Calculated properties

orthorhombic zinc hydroxide fluoride [Pnma] was studied in r²SCAN+rVV10, where its magnetic moment equals 0.00 μB/atom.
hexagonal CaLaO(BO<sub>3</sub>) [P-62c] was studied in PBE0, where its formation energy from the elements equals -3.18 eV atom⁻¹.
Within r²SCAN, triclinic Cs<sub>9</sub>Mo<sub>6</sub>Re<sub>5</sub>O<sub>40</sub> [P1] is found to have a V/N of 20.8 Å3/atom.
tetragonal LuCuSb<sub>2</sub> [P4/nmm] was studied in r²SCAN, where its formation energy from the elements equals -0.57 eV atom⁻¹.
orthorhombic scandium sesquitelluride [Immm] was studied in r²SCAN, of the electrons alone, at long wavelengths, where its birefringence Δn equals 0.260 and its refr. index equals 3.470.
Within HSE06, triclinic Li<sub>3</sub>Sc(BO<sub>3</sub>)<sub>2</sub> [P1] is found to have a clamped-ion dielectric permittivity ε(∞) of 2.86, a lowest optical phonon frequency at Γ of 126 cm-1, a frequency of the highest optical mode at the Γ point (LO–TO splitting included) of 1428 cm-1 and an inverse effective dielectric constant (1/ε<sub>∞</sub> − 1/ε_0) of 0.258.
rhombohedral CsSn(OH)<sub>3</sub> [R3] was studied in r²SCAN+rVV10, where its density equals 3.05 g/cm3 and its E<sub>coh</sub> per atom equals 3.74 eV atom⁻¹.
Within r²SCAN, tetragonal Cs<sub>2</sub>CaSnO<sub>4</sub> [I-4] is found to have a magnetic moment of 0.00 μB/atom.
Within r²SCAN, hexagonal BaPtAs [P6<sub>3</sub>/mmc] is found to have an electron-phonon resistivity at 300 K of 74.4 micro-ohm cm.
monoclinic Cu<sub>2</sub>SiS<sub>3</sub> was studied in r²SCAN+rVV10, where its calculated Kane parameter E<sub>p</sub> for the transition across the lowest direct bandgap equals 1.22 eV.
monoclinic LaH<sub>2</sub>S<sub>2</sub>Cl [P2<sub>1</sub>/m] was studied in LDA, where its TD-DFT optical penetration depth δ<sub>p</sub> at λ = 30.4 nm equals 86.9 nm, its TD-DFT optical penetration depth δ<sub>p</sub> at λ = 58.4 nm equals 11.1 nm, its R(30.4 nm) from TDDFT equals 0.50 %, its R(58.4 nm) from TDDFT equals 6.4 % and its attenuation length at λ = 30.4 nm normalized to its value at λ = 58.4 nm equals 7.9.
Within HSE06, BeAl2S4 [I-42m] is found to have a calculated electronic band gap of 4.00 eV.
Within HSE06, cubic RbBaIrH<sub>6</sub> [F-43m] is found to have a calculated lowest direct bandgap of 4.41 eV.
beta-divanadium pentoxide was studied in r²SCAN+rVV10, where its electron effective mass for density of states calculations equals 2.61 mₑ, its minimum directional electron effective mass equals 0.55 mₑ, its energy of the next band above the CBM at the same k-point, relative to the CBM equals 0.15 eV, its DOS effective mass m<sub>d</sub>* for holes equals 5.16 mₑ, its m<sub>h</sub>* along the lightest direction equals 2.54 mₑ and its largest principal effective mass of holes equals 5.14 mₑ.
Within r²SCAN+rVV10, monoclinic BaI<sub>3</sub>Br [P2<sub>1</sub>] is found to have a density of 4.66 g/cm3 and an E<sub>coh</sub> per atom of 2.93 eV atom⁻¹.
sulvanite-type copper tantalum sulfide was studied in r²SCAN, averaged at 300 K, where its avg. m<sub>h</sub>* equals 0.99 mₑ.
Within r²SCAN+rVV10, averaged at 300 K, HgGa4As4Se [R3m] is found to have an avg. m<sub>h</sub>* of 0.44 mₑ.
Within PBEsol, Reuss's bound at 300 K, monoclinic Th<sub>2</sub>IrGe<sub>2</sub> [C2/m] is found to have a PBEsol-calculated K<sub>Reuss</sub> at 300 K of 107 GPa.
trigonal Ba<sub>2</sub>Ag<sub>2</sub>O [P-3m1] was studied in r²SCAN, where its magnetic moment equals 0.00 μB/atom.
orthorhombic MgIrP [Pmc2<sub>1</sub>] was studied in r²SCAN, where its transport spin polarisation P<sub>t</sub> (negative for minority spin) equals 0.0 %, its minimum plasma energy ħω_p over all directions equals 3.52 eV, its maximum directional plasma frequency ω<sub>p</sub>,max equals 3.75 eV, its resistivity × mean free path (ρλ) equals 17.5 10⁻¹⁶ Ω m², its resistivity–mean free path product along the most favorable axis equals 16.1 10⁻¹⁶ Ω m² and its resistivity scaling figure of merit ρ<sub>0</sub> × λ (worst axis) equals 19.0 10⁻¹⁶ Ω m².
tetragonal samarium orthovanadate [I4<sub>1</sub>/amd] (temperature: 300) was studied in Boltzmann equation in r²SCAN, where its isotropic average of the lattice thermal conductivity at 300 K at the r2SCAN level equals 8.9 W/mK, its κ<sub>lat</sub> along the lowest-conductivity axis (T = 300 K, BTE, r²SCAN) equals 8.17 W/mK, its highest-to-lowest directional ratio of lattice thermal conductivity κ<sub>l</sub> at 300 K obtained by solving the BTE with r2SCAN force constants equals 1.27, its average relative linewidth ⟨Γ/ω⟩ at 300 K from the r2SCAN phonon Boltzmann equation equals 2.0 % and its coherence fraction κ<sub>C</sub>/(κ<sub>P</sub> + κ<sub>C</sub>) at 300 K from r2SCAN BTE calculations equals 3 %.
Within HSE06, cubic Cs<sub>2</sub>SbF<sub>7</sub> [Fm-3m] is found to have a calculated lowest direct bandgap of 2.48 eV.
rhombohedral KAgNb<sub>2</sub>O<sub>6</sub> [R3] was studied in r²SCAN, where its V/N equals 12.7 Å3/atom.
HgZnPo2 [I-42d] was studied in r²SCAN+rVV10, where its formation energy from the elements equals -0.14 eV atom⁻¹.
Within r²SCAN+rVV10, tetragonal KInGeTe<sub>4</sub> [I-4] is found to have a calculated lowest direct bandgap of 1.12 eV.
trigonal thallous selenite [P321] was studied in mBJ, where its calculated mBJ band gap indirectness (E<sub>dir</sub> − E<sub>g</sub>) equals 0.19 eV.
Within r²SCAN+rVV10, cubic K<sub>3</sub>SbTe<sub>3</sub> [P2<sub>1</sub>3] is found to have a pressure derivative of the average refractive index (dn/dP) of 97.93 10⁻³ per GPa, a maximum stress-optic constant C of 52.06 per TPa, a maximum M<sub>2</sub> (longitudinal acoustic mode) of 226.86 10⁻¹⁵ s³/kg and a maximum Brillouin figure of merit n⁷p²/(ρv) of 1314 10⁻⁹ m² s/kg.
Within PBEsol, orthorhombic LaBi<sub>3</sub>O<sub>4</sub>S<sub>2</sub> [Amm2] is found to have a density of 8.39 g/cm3.
Within r²SCAN, tetragonal SrZrN<sub>2</sub> [P4/nmm] is found to have a magnetic moment of 0.00 μB/atom.
As measured, La3Al (Pm-3m) has a density of 5.576 g/cm³ (cubic, X-ray density). La3Al [Pm-3m] was studied in r²SCAN, where its density equals 5.95 g/cm3, its energy relative to the most stable decomposition products equals 39 meV/atom, its E<sub>coh</sub> per atom equals 4.07 eV atom⁻¹ and its DOS at E<sub>F</sub> equals 1.45 per eV per atom.
trigonal SrCaLaH<sub>7</sub> [P3m1] was studied in r²SCAN, where its V/N equals 13.4 Å3/atom.
Cs2Pb2O3 [I213] was studied in HSE06 with spin-orbit coupling, where its uniaxial spin fraction at the CB edge (HSE06) equals 33 %, its conduction-band-edge spin splitting calculated with HSE06 equals 1 meV, its HSE06+SOC band gap equals 1.87 eV, its fraction of the valence-band-edge spin texture along a single axis (HSE06) equals 33 %, its HSE06 spin splitting at the valence band maximum equals 0.000 meV and its Rashba parameter at the conduction band minimum (HSE06) equals 0.10 eV Å.